r²SCAN run on monoclinic W3MoSi8 (C2/m, #12), Ga replacing Si (site 1 of 3), 1 out of 24 finished: density of states N(E) averaged over approximately EF ± 0.4 eV = 0.136 states/eV per atom